Simulation summary

At the r²SCAN+rVV10 level, trigonal InSb10Te (space group P3m1, no. 156) shows a formation energy of -0.06 eV atom⁻¹. According to DFT-r2SCAN, In2S3 (space group I41/amd) has a formation energy of -0.77 eV atom⁻¹. Measurements on In2S3 (I41/amd) find a formation enthalpy of -355.6 kJ/mol, or -0.7371 eV/atom (298 K).